Calculated properties

ordered Hf0.25Zr0.75Mn2 in P3m1 was studied in DFT (PBEsol) (remark: doubtful: the cells may be in different spin or electronic states, so their differences needn't come from the stated change), where its energy of mixing from ZrMn2 and HfMn2 in the P63/mmc structure equals 0.648 meV/atom.